DFT results

| formula | symmetry | case | theory | result |
|---|---|---|---|---|
| CoPdGe₂ | P2₁ | - | GGA-PBE | density of states within about 0.2 eV of the Fermi level 0.507 states/eV per atom |
| NiMo2 | Fm-3m | - | GGA-PBEsol | density 9.050 g/cm³; mean distance to the nearest neighbour 2.463 Å; lattice constant a 5.687 Å; mean distance from the Mo site to its 4 nearest neighbours 2.463 Å |
| La₄N₃F₃ | P2/m | under biaxial strain of -4.5% in the (001) plane, other dimensions fixed | r²SCAN | mean electron effective mass 0.68 m_e |
| AgNO₃ | R3m | - | rSCAN | hole mass (harmonic mean over directions) 2.134 m_e |